Simulation summary

Task: estimate the MACE-MPA-0 (machine-learned potential) result for Al8C2S7O (#8).
Answer: volume 19.0 Å³ per atom